Calculated properties

1. InGaSb2 [R3m]: LDA density of states within about 0.4 eV of the Fermi level 0.076 states/eV per atom
2. NbW3S5Se3 [P3m1], neutral sulfur vacancy (site 2 of 5), 36-site supercell: r2SCAN+D3(BJ) density of states within about 0.4 eV of the Fermi level 0.222 states/eV per atom
3. La4Pt3Ag [Pmm2]: BEEF-vdW density of states within about 0.4 eV of the Fermi level 0.836 states/eV per atom
4. A15 W, substitutional scandium atom (12-fold site), 1 out of 32: PBEsol density of states within about 0.4 eV of the Fermi level 0.502 states/eV per atom